Crystal, Symmetry, Case, Theory, Surface energy [J/m²]
Co4SnSb12(100) surface, "Im-3, #204", spin-paired calculation, r²SCAN, 0.7
ThCr2Si2-type SrPd2Sb2(105) surface, -, -, r²SCAN, 0.6
MnPd4(131) surface, "Cmmm, #65", -, r²SCAN, 1.7
Nb3NiSi3(20-1) surface, "C2/m, #12", spin-paired calculation, r²SCAN, 2.0